{"formula": "potassium molybdenum osmium oxide (KMoOsO₆)", "sg": "No. 149", "case": "on the lattice of KCrOsO6", "xc": "r2SCAN", "remark": "doubtful: two programs disagree under PBEsol", "mean bond length between the Mo site and its 6 nearest neighbours [Å]": 1.917}
{"formula": "molybdenum zirconium tungsten carbide (MoZrW₂C₄)", "sg": "No. 10", "xc": "r2SCAN", "mean bond length between the Mo site and its 6 nearest neighbours [Å]": 2.239}